Computed values

At the rev-vdW-DF2 level, an ordered monolayer of the thiol C18H38S (R-SH → RS* + ½ H2, R = octadecyl) on clean Cu(100) (5.26 molecules per nm², 2 per cell) (remark: this kind of calculation missed its lab check; without the metal adatoms that real thiolates bind; such tilts were far too large) shows a tail tilt ⟨θ⟩ from the surface normal of 29.5 deg. At the rev-vdW-DF2 level, an ordered monolayer of the phosphonic acid C12H11O3P (R-PO(OH)2 → RPO3H* + ½ H2, R = biphenyl-4-yl) on clean W(110) (4.72 molecules per nm², 2 per cell) (remark: this kind of calculation missed its lab check; such tilts were far too large) shows a tail tilt ⟨θ⟩ from the surface normal of 11.5 deg. At the rev-vdW-DF2 level, an ordered monolayer of the carboxylic acid C13H26O2 (R-COOH → RCOO* + H*, R = dodecyl, H* on a surface anion) on clean monoclinic HfO₂(001) (2.53 molecules per nm², 2 per cell) (remark: this kind of calculation missed its lab check; such tilts were far too large; includes a rearrangement of the surface) shows a tail tilt ⟨θ⟩ from the surface normal of 62 deg. According to rev-vdW-DF2, an ordered monolayer of the alkene C8H8 (Si-H* + R-CH=CH2 → Si-CH2CH2R*, R = phenyl) on H:Si(100)-(2×1) with one Si–H bond per dimer atom (3.38 molecules per nm², 2 per cell) (remark: this kind of calculation missed its lab check; such tilts were far too large) has a tail tilt ⟨θ⟩ from the surface normal of 23.5 deg. According to rev-vdW-DF2, an ordered monolayer of the thiol C4H10S (R-SH → RS* + ½ H2, R = butyl) on clean Mo(110) (4.09 molecules per nm², 2 per cell) (remark: this kind of calculation missed its lab check; such tilts were far too large) has a tail tilt ⟨θ⟩ from the surface normal of 52 deg. According to rev-vdW-DF2, an ordered monolayer of the carboxylic acid C12H22O2 (R-COOH → RCOO* + H*, R = undec-10-enyl, H* on a surface anion) on clean α-Al₂O₃(0001) surface (3.41 molecules per nm², 2 per cell) (remark: this kind of calculation missed its lab check; such tilts were far too large) has a tail tilt ⟨θ⟩ from the surface normal of 53.5 deg. At the rev-vdW-DF2 level, an ordered monolayer of the phosphonic acid C12H27O3P (R-PO(OH)2 → RPO3H* + H*, R = dodecyl, H* on a surface anion) on bare monoclinic WO3(001) (3.69 molecules per nm², 2 per cell) (remark: this kind of calculation missed its lab check; such tilts were far too large; protons moved, so the layer isn't quite the equation's product) shows a tail tilt ⟨θ⟩ from the surface normal of 49 deg. At the rev-vdW-DF2 level, an ordered monolayer of the carboxylic acid C7H6O2 (R-COOH → RCOO* + H*, R = phenyl, H* on a surface anion) on bare anatase TiO2(101) (3.45 molecules per nm², 2 per cell) (remark: this kind of calculation missed its lab check; such tilts were far too large) shows a tail tilt ⟨θ⟩ from the surface normal of 38.5 deg. At the rev-vdW-DF2 level, an ordered monolayer of the thiol C6H6S (R-SH → RS* + ½ H2, R = phenyl) on clean Pt(111) (5 molecules per nm², 2 per cell) (remark: this kind of calculation missed its lab check; such tilts were far too large) shows a tail tilt ⟨θ⟩ from the surface normal of 31 deg. According to rev-vdW-DF2, an ordered monolayer of the alcohol C8H18O (R-OH → RO* + ½ H2, R = octyl) on clean Ru(0001) (4.54 molecules per nm², 2 per cell) (remark: this kind of calculation missed its lab check; such tilts were far too large) has a tail tilt ⟨θ⟩ from the surface normal of 39 deg. At the rev-vdW-DF2 level, an ordered monolayer of the phosphonic acid C11H23O3P (R-PO(OH)2 → RPO3H* + H*, R = undec-10-enyl, H* on a surface anion) on bare Cu2O(111) (4.84 molecules per nm², 3 per cell) (remark: this kind of calculation missed its lab check; such tilts were far too large; a non-stoichiometric surface may be more stable; not every molecule is bonded to the surface; protons moved, so the layer isn't quite the equation's product; includes a rearrangement of the surface) shows a tail tilt ⟨θ⟩ from the surface normal of 33.3 deg. According to rev-vdW-DF2, an ordered monolayer of the phosphonic acid C6H7O3P (R-PO(OH)2 → RPO3H* + ½ H2, R = phenyl) on clean Ta(110) (3.72 molecules per nm², 2 per cell) (remark: this kind of calculation missed its lab check; such tilts were far too large) has a tail tilt ⟨θ⟩ from the surface normal of 31.5 deg. According to rev-vdW-DF2, an ordered monolayer of the phosphonic acid C6H7O3P (R-PO(OH)2 → RPO3H* + ½ H2, R = phenyl) on clean Au(111) (4.58 molecules per nm², 2 per cell) (remark: this kind of calculation missed its lab check; such tilts were far too large; without the herringbone reconstruction) has a tail tilt ⟨θ⟩ from the surface normal of 14 deg. According to rev-vdW-DF2, an ordered monolayer of the aminosilane C22H49NSi (O-H* + R-SiMe2(NMe2) → O-SiMe2R* + HNMe2, R = octadecyl) on OH-terminated α-quartz SiO₂(0001) with 9.7 geminal OH groups per nm² (3.25 molecules per nm², 2 per cell) (remark: this kind of calculation missed its lab check; such tilts were far too large) has a tail tilt ⟨θ⟩ from the surface normal of 54 deg. According to rev-vdW-DF2, an ordered monolayer of the phosphonic acid C12H27O3P (R-PO(OH)2 → RPO3H* + ½ H2, R = dodecyl) on clean Ag(111) (3.97 molecules per nm², 2 per cell) (remark: this kind of calculation missed its lab check; such tilts were far too large) has a tail tilt ⟨θ⟩ from the surface normal of 48.5 deg.